- Cu2CdSiS2Te2 [C2], -2% uniaxial strain along [001]: r2SCAN+D3(BJ)-ATM computed smallest direct gap 1.077 eV
- beta-MoNi₄, ε_biax = +1.5% in the (001) plane: GGA-PBEsol density of states within about 0.2 eV of the Fermi level 1.007 states/eV per atom, energy relative to the unstrained cell 3.957 meV/atom, mean in-plane stress, positive in tension 3.839 GPa
- orthorhombic Cs₂SnBrCl₃I₂ [Fmm2], ε_biax = +3% in the (100) plane, all other strains zero: r²SCAN energy relative to the unstrained cell 4.855 meV/atom, mean in-plane stress, positive in tension 0.626 GPa
- triclinic ZnCdSb₂P₂ [P1]: r²SCAN mean distance from Zn to its 4 nearest neighbours 2.623 Å
- monoclinic InAl₂GaN₂Sb₂ [Pm]: HSE energy of formation -0.23 eV per atom
- orthorhombic Nb₃V₂Cr [Cmmm]: LAK density of states within about 0.2 eV of the Fermi level 1.313 states/eV per atom
- tetragonal zircon BiVO₄ [I4₁/amd]: r²SCAN elastic constant C33 286.4 GPa, elastic constant C44 36.96 GPa, Poisson's ratio (Hill average) 0.364, longitudinal speed of sound in a polycrystal 5.306 km/s, transverse speed of sound in a polycrystal 2.457 km/s, elastic Debye temperature 338.9 K
- monoclinic AlBiSe₃ [C2/m]: MACE-MPA-0+D3(BJ) (machine-learned potential) energy of formation -0.48 eV per atom